{"formula": "Pca2₁ ZrO2 with 6.25% Ce on the cation sites", "case": "stress-free, one quasi-random Zr30Ce2O64 cell, uniform polarization reversal through the tetragonal structure", "xc": "r2SCAN+rVV10", "mean anion shift relative to the cation sublattice [angstrom]": 0.557, "effective charge of an anion over its travel [e]": -1.96}
{"formula": "a-InGaZnO4 at a low density of 5.24 g/cm³", "case": "Ga atom (bonded to 4 O; 3.40 Å from the defect) at an O vacancy (charge 0; the missing O was bonded to 2 In and 2 Zn; nearest metals In at 1.5 Å, Zn at 2.3 Å, In at 2.3 Å, Zn at 3.3 Å and Ga at 3.4 Å)", "xc": "LAK on r2SCAN geometries", "remark": "such values missed their lab check; a learned potential made the glass", "quadrupole interaction constant C_Q of the ⁷¹Ga nucleus [MHz]": 16.6}
{"formula": "amorphous In-Ga-Zn oxide (In:Ga:Zn = 3:1:2)", "case": "In atom (bonded to 6 O at 2.03 to 2.52 Å), defect-free, quenched sample 3", "xc": "HSE06 on r2SCAN geometries", "remark": "such values missed their lab check, which had only other elements; a learned potential made the glass", "¹¹⁵In C_Q [MHz]": -230}
{"formula": "amorphous Ga2O3", "case": "O atom (bonded to 3 Ga; 2.89 Å from the defect) at an O vacancy holding two H (charge +2; as one H on metal and a hydroxyl; the missing O was bonded to 3 Ga; nearest metals Ga at 1.8 Å, Ga at 1.9 Å, Ga at 2.2 Å, Ga at 2.8 Å and Ga at 2.9 Å)", "xc": "DFT (r2SCAN)", "remark": "not checked against measurements; a learned potential made the glass; without the cell's charged background, about 0.2 eV higher per unit of positive charge; with the core hole its sign may differ", "O 1s BE shift (initial state only) vs. mean O BE of the defect-free film [eV]": 0.21, "initial-state O 1s core-level binding energy shift relative to the same atom in the defect-free structure [eV]": 0.07}
{"formula": "pristine Ru(0001)", "case": "reaction Ru(dmbd)(CO)3 → Ru(dmbd)(CO)2* + CO* (Ru(dmbd)(CO)3 = tricarbonyl(2,3-dimethylbutadiene)ruthenium) at a full inhibitor layer of trimethoxy(propyl)silane (bound by Si(nPr)(OMe)3 → SiC6H15O3* + ½ H2; 1.9 per nm²), 1.57 nm² cell", "xc": "rev-vdW-DF2//r2SCAN+rVV10", "remark": "not checked against measurements; the inhibitors move aside, over an unknown barrier", "reaction energy from the separated reactants to the adsorbed products [eV]": -0.83}
{"formula": "gaseous TaF2Cl3⁺", "case": "doublet, cation of: trichlorodifluorotantalum", "xc": "ωB97X-D3(BJ)", "Ta–F interatomic distance (central atom to ligand) [angstrom]": 1.819, "min. Ta-Cl distance (centre to ligand) [angstrom]": 2.195, "largest Ta–Cl separation between centre and ligand [angstrom]": 2.390, "smallest angle subtended at tantalum by two bonded chlorine atoms [deg]": 65, "max. bond angle Cl-Ta-Cl [deg]": 107, "smallest angle subtended at tantalum by its chlorine and fluorine neighbours [deg]": 89}
{"formula": "N(CH3)2 transfer from adsorbed Al(N(CH3)2)Cl to the Al/Sc-terminated Al3Sc(111) surface leaving adsorbed AlCl", "xc": "optB88-vdW//rev-vdW-DF2", "remark": "this method puts whole depositions too far uphill", "reaction energy E_rxn, non-interacting separate adsorbates [eV]": 0.40}
{"formula": "the gas-phase reaction ZnH(hmds) → Zn + SiMe3(NHSiMe3)", "case": "hmds: bis(trimethylsilyl)amido", "xc": "PBE0-D3(BJ)", "remark": "not checked against measurements", "ΔH_298K for the reaction [kJ mol⁻¹]": 28.8, "entropy of reaction, ΔS_rxn (T = 298 K, P = 1 bar) [J/(mol K)]": 125}
{"formula": "amorphous oxide of In and Ga in the atomic ratio 2:1", "case": "Ga atom (bonded to 4 O; 2.51 Å from the defect) at an O vacancy holding one H (charge +1; as H on metal; the missing O was bonded to 1 In and 2 Ga; nearest metals Ga at 2.1 Å, Ga at 2.5 Å, In at 3.1 Å, Ga at 3.2 Å and Ga at 3.6 Å)", "xc": "DFT (r2SCAN)", "remark": "such values missed their lab check; a learned potential made the glass", "quadrupole interaction constant C_Q of the ⁷¹Ga nucleus [MHz]": -19.0, "EFG tensor asymmetry": 0.85}
{"formula": "pristine amorphous HfO2 surface", "case": "etch step F2(g) → 2 F (together on 1 Hf) (F2 breaking its F-F bond), 1.19 nm² cell", "xc": "r2SCAN+rVV10", "remark": "not checked against measurements; no saddle was found; one patch of a glass that a learned potential made", "activation energy from the initial state [eV]": 0.00}
{"formula": "β-Si3N4(0001) with 6.0 NH2 and 6.0 NH per nm²", "case": "band of the C-H stretch of CH3 bonded to N (the highest in wavenumber of 3 such; 3 modes per cell) at the reacting site after the step N-H* + Hf(NMe2)4 → N-Hf(NMe2)3* + HNMe2, 1.5 nm² cell", "xc": "r2SCAN+rVV10", "remark": "the product may have lower forms", "d_avg of the bonds involved in the stretching mode [angstrom]": 1.092, "interatomic force constant along the bond axis, from the Cartesian Hessian [eV/Å²]": 29.5}
{"formula": "gas-phase TS for protolytic formation of IrI(CO)3 from Ir(CH2CHCH2)(CO)3 and HI with release of CH3CHCH2", "case": "singlet path", "xc": "ωB97X-D3(BJ)", "d(H–C) of the forming bond [angstrom]": 1.72, "H–C Mayer bond order (forming bond)": 0.21}
{"formula": "gas-phase dissociation SiMeI3⁺ (rearranged) → SiI3 + CH3⁺", "xc": "ωB97M-V//ωB97X-D3(BJ)", "remark": "not checked against measurements", "dissociation energy (T = 0 K) [eV]": 4.41}
{"formula": "GaAs (gallium(III) arsenide)", "case": "arsenic on the gallium site neighboring interstitial hydrogen (As_{Ga}–H_{i}), charge +1, atom: As with 1 H at 1.53 Å, 3 Ga at 2.45 to 2.46 Å and 1 As at 3.05 Å, 1.5 Å from the defect", "xc": "HSE06 ΔSCF on r2SCAN geometries", "remark": "such values missed their lab check; one k-point can split like atoms by about 0.3 eV", "As 3d core-level shift relative to the perfect crystal [eV]": 0.32}
{"formula": "interstitial O at the asymmetric 33.6° grain boundary (-2 -13 5)/(-3 -3 2) (Σ33) in bcc Mo", "case": "site ranked 18 of 90 from the most stable by a learned potential, 0.72 solute atoms per nm²", "xc": "PBEsol + Landauer transport", "remark": "the same calculation in r2SCAN missed its lab check on pure metals' clean boundaries", "excess specific resistance relative to the clean boundary [fΩ m²]": 0.047, "resistance–area product (RA) [fΩ m²]": 0.860, "mean probability of electron backscattering into the (-2 -13 5) grain for incidence from that grain [%]": 52.3, "mean probability of electron backscattering into the (-3 -3 2) grain for incidence from that grain [%]": 51.5, "Landauer conductance per unit cross-sectional area [×10¹⁵ S/m²]": 0.6034}
{"formula": "gaseous PbBr3", "case": "name: lead tribromide", "xc": "PBE0-D3(BJ)//ωB97X-D3(BJ)", "remark": "not checked against measurements", "vertical ionization energy [eV]": 9.36, "adiabatic IP (cation undergoes rearrangement) [eV]": 8.47, "vertical electron affinity [eV]": 3.91, "electron affinity E(optimized neutral) − E(optimized anion) [eV]": 4.45, "first VDE of the corresponding monoanion [eV]": 4.62}
{"formula": "gaseous ZnEt(SiMe3)", "case": "name: ethyl(trimethylsilyl)zinc", "xc": "ωB97M-V//ωB97X-D3(BJ)", "remark": "not checked against measurements; the ion is at best metastable", "electron affinity E(optimized neutral) − E(optimized anion) [eV]": -0.24, "first VDE of the corresponding monoanion [eV]": 0.33}
{"formula": "Al(CH3O)I* → AlI* + CH3O* on Al-terminated Al3Ta(110)", "xc": "r2SCAN+rVV10//rev-vdW-DF2", "remark": "this method puts whole depositions too far uphill; the surface itself rearranges", "reaction energy E_rxn, non-interacting separate adsorbates [eV]": 0.80}
{"formula": "wurtzite-type AlN with calcium substituted on 16.7% and hafnium on 16.7% of the cation sites", "case": "(0001) film at -3% biaxial strain, one quasi-random Al32Ca8Hf8N48 cell, single domain", "xc": "DFT (r2SCAN)", "remark": "the same calculation in r2SCAN+rVV10 missed its lab check", "out-of-plane d33,f of a substrate-clamped film [pm/V]": 3.37}
{"formula": "Cu/Cu(111), single adatom at an A-type step with alternating Cu and Al edge atoms", "xc": "transition-state theory on PBEsol with r2SCAN+rVV10's prefactor", "remark": "the same calculation in r2SCAN+rVV10 missed its lab check on barriers; the added element's arrangement is assumed", "downhill hop rate across the step edge, per path, 25 °C [s⁻¹]": 79000, "downhill hop rate across the step edge, per path, 100 °C [s⁻¹]": 2.5e+06, "downhill hop rate across the step edge, per path, 250 °C [s⁻¹]": 1.3e+08, "downhill hop rate across the step edge, per path, 400 °C [s⁻¹]": 1.1e+09}
{"formula": "amorphous SiO2 surface with an OH density of 4.1 nm⁻²", "case": "reaction O-[C4H12NSi]* + Hf(MeCp)2Me2 → O-Hf(MeCp)2Me* + [C4H12NSi]Me (Hf(MeCp)2Me2 = dimethylbis(methylcyclopentadienyl)hafnium) at a full inhibitor layer of bis(dimethylamino)dimethylsilane (bound by SiMe2(NMe2)2 + H* → SiC4H12N* + C2H7N; 2.1 per nm²), less one molecule per cell,, 1.45 nm² cell", "xc": "optB88-vdW//r2SCAN+rVV10", "remark": "not checked against measurements; a higher saddle may lie on the way; from a constrained structure, not a true saddle; one patch of a glass that a learned potential made; the reference layer relaxed to a lower form; the slab has a lower form; the true top may be higher", "apparent activation energy relative to the separated reactants [eV]": 1.65, "activation barrier from the adsorbed state [eV]": 2.88}
{"formula": "an isolated pair of neutral Ti and Lu atoms", "case": "lowest electronic state found, head-on collision, by centre-of-mass energy", "xc": "scalar-relativistic PBE0", "remark": "not checked against measurements", "closest-approach distance at 1 eV [angstrom]": 1.939, "closest-approach distance at 3 eV [angstrom]": 1.768, "closest-approach distance at 10 eV [angstrom]": 1.545, "closest-approach distance at 30 eV [angstrom]": 1.316, "closest-approach distance at 100 eV [angstrom]": 1.052, "closest-approach distance at 300 eV [angstrom]": 0.831}
{"formula": "hydrogenated amorphous silicon nitride (SiN:H) with 20% H (modelled as Si44N62H26)", "case": "reaction Si-H + H2 → Si-H + H2 of one molecule with one Si-H bond, at one 1.47 Å bond picked for a low product, with the attacked Si bonded to 1 H and 3 N, and the leaving H to 1 Si", "xc": "r2SCAN+rVV10", "remark": "the glass is a bond-switching model", "zero-point energy correction to the pre-reaction complex energy (relative to the free gas and the empty glass) [eV]": 0.04}
{"formula": "an N dangling bond (backed by two Si) near the interface of Si3N4 on Si(001)", "case": "3.1 Å into the amorphous Si3N4 from interface 1, total charge 0, reaction: N• + H2 → N-H + H", "xc": "HISS", "remark": "one path at one site in one model; the products have a lower arrangement; not checked against measurements", "final-state energy, E_FS, with the bare neutral dangling bond and H2 in the gas phase as the energy zero [eV]": -0.15}
{"formula": "orthorhombic PtSi (platinum silicide)", "sg": "Pnma, No. 62", "case": "antisite mixing between the sublattices, long-range order parameter 0.50, where 1 is ordered and 0 random, atoms at rest, averaged over directions", "xc": "LDA + Kubo-Greenwood on PBEsol geometries", "remark": "not checked against measurements; the perfect host distorts too; part may come from the host's own distortion; the lattice partly rebuilt itself on relaxing; a cell changed shape, which a film might not allow; not fully relaxed", "electrical resistivity in the T → 0 limit [μΩ-cm]": 190}
{"formula": "w-GaN:Y with Y at 8.33% of cation sites", "case": "(0001) film at -1% biaxial strain, one quasi-random Ga44Y4N48 cell", "xc": "DFT (LDA)", "remark": "the same calculation in r2SCAN+rVV10 missed its lab check", "ε_∞ perpendicular to c": 5.83, "ion-clamped dielectric constant parallel to c": 6.06}
{"formula": "second transition state in the aqueous cleavage of the Si-Si bond of SiH2(OH)-Si(SiH3)(GeH3)2 (a cluster model of SiGe) by water", "case": "3 further explicit waters, in pure water, direct path with no adduct; at this point: H transfer", "xc": "B3LYP-D4/C-PCM", "Si–Si_LG distance (LG: leaving group) [angstrom]": 4.816, "magnitude of the imaginary wavenumber [cm^-1]": 780}
{"formula": "cubic TiN (titanium mononitride)", "sg": "Fm-3m, No. 225", "case": "[011] step on the (100) surface, unreconstructed, one layer high, from the vicinal (3 -1 1) surface with terraces 4.5 Å wide, lowest-energy edge termination in PBEsol at midway chemical potentials, whose least coordinated atom is N with 3 neighbours, with 0.5 more N atoms per period than the crystal and its terraces would have", "xc": "r2SCAN+rVV10 on rescaled PBEsol geometries", "remark": "this method missed its lab check", "E_step per period (μ halfway between the pure-element limits) [meV]": 954, "E_step per unit length (μ midway between the pure-element limits) [meV/Å]": 318.4, "formation energy per step period at the chemical potential of elemental titanium [meV]": 1976, "formation energy per step period at the chemical potential of elemental nitrogen [meV]": -69}
{"formula": "Cu2O(100) with a bridging OH density of 5.6 nm⁻², as a model of the native oxide on Cu", "case": "reaction [C2H5O]* + MoCl5 → Cl* + [C2H5O]MoCl4 at a full inhibitor layer of ethanol (bound by EtOH + OH* → C2H5O* + H2O; 5.6 per nm²), less one molecule per cell,, 1.43 nm² cell, gas at 10 Pa", "xc": "transition-state theory on optB88-vdW//r2SCAN+rVV10", "remark": "not checked against measurements; from a constrained structure, not a true saddle; in the adsorbed product the ligand only bridges to the surface; other bonds change too; with estimated vibrations", "log k_b (base 10, backward reaction, s⁻¹) at 400 °C": 7.0}
{"formula": "wurtzite-type AlN with magnesium substituted on 8.33% and titanium on 8.33% of the cation sites", "case": "(0001) film at -3% biaxial strain, one quasi-random Al40Mg4Ti4N48 cell, single domain", "xc": "DFT (PBEsol)", "remark": "not checked against measurements", "e33 [C m⁻²]": 1.24, "e31 [C m⁻²]": -0.79, "e15 [C m⁻²]": -0.51, "piezoelectric stress constant e31,f of a clamped thin film [C m⁻²]": -1.19}
{"formula": "AlN (aluminum nitride)", "case": "missing nitrogen atom neighboring interstitial hydrogen (v_{N}–H_{i}), charge +1, spin 1/2, about C1 symmetry, nucleus: Al with 1 H at 1.76 Å and 3 N at 1.84 to 1.88 Å, 3.37 Å from the atom with the most spin", "xc": "hybrid DFT (HSE06)", "remark": "this charge is never the stable one", "²⁷Al C_Q [MHz]": 16.9, "asymmetry parameter of the electric-field-gradient (EFG) tensor": 0.33, "Voronoi atomic spin population ρ [electrons]": 0.013, "site-projected net spin of s character (PAW sphere) [electrons]": 0.002, "atomic p spin population ρ_p (PAW sphere) [electrons]": 0.003, "d-projected spin magnetization within the atom's PAW sphere [electrons]": 0.005}
{"formula": "cation–anion codoped Pca2₁ ZrO2 (Ga on 12.5% of cation sites, F on 6.25% of anion sites)", "case": "stress-free, one quasi-random Zr28Ga4O60F4 cell, uniform polarization reversal with oxygen crossing the cation planes, through Pbcm", "xc": "HSE06 on r2SCAN+rVV10 geometries", "remark": "not checked against measurements", "ferroelectric switching barrier [meV per formula unit]": 168.7}